Simulation summary

MoVS4, sheet by revPBE → calculated band gap 0.0 eV